Calculated properties

formula & space group & system & functional & result \\
\hline
CaPdAgGa & R3m & on the lattice of CaPdCuGa & r2SCAN & mean nearest-neighbour distance 2.682 Å; average nearest-neighbor distance at the 10-coordinate Ag site 2.873 Å \\
CuAgIn4 & P4/mmm & on the lattice of AuAgIn4 & LAK & DOS within ~0.2 eV of E$_F$ 0.358 states/eV per atom \\